According to RPBE//rev-vdW-DF2, NH2* dissociation to NH* + H* at the (110) surface of tungsten has an ETS − EIS, with the adsorbed reactant as initial state of 0.66 eV. At the r²SCAN level, the Te-C pair (Te_Si–C_i) in diamond cubic silicon in Fd-3m (charge +2, C1 symmetry, local vibrational mode: the 5th highest of 5, mostly of atoms other than the defect's C) shows a fraction of the mode's kinetic energy on a nearby Si atom (larger contribution of 2 such atoms) of 0.23, a kinetic energy distribution (KED) fraction for one silicon atom 1.91 Å from the defect's carbon of 0.19, a kinetic energy distribution (KED) fraction for one silicon atom 1.95 Å from the defect's carbon of 0.10, a normalised kinetic energy distribution (KED) weight of the Si atom contributing less to the mode out of 2 nearby of 0.07, a KE(defect C)/KE(mode) of 0.07 and a kinetic energy distribution (KED) fraction for one silicon atom 1.93 Å from the defect's carbon of 0.02. According to r²SCAN, slip by 1/3[1-100] on (0001) in Re in P63/mmc (under 2% tensile biaxial strain in the plane) has a Burgers vector magnitude of the slip of 1.625 angstrom. According to PBE0-D3(BJ)//ωB97X-D3(BJ), the gas-phase dissociative electron attachment e⁻ + Ge(NMe2)2 → Ge(NMe2) + NMe2⁻ (remark: not checked against measurements) has a 0 K thermochemical limit for the reaction of 2.37 eV.